First-principles data

[ωB97X] CsLiZnSe2 (cesium lithium zinc selenide) in No. 119: calculated smallest direct gap = 7.322 eV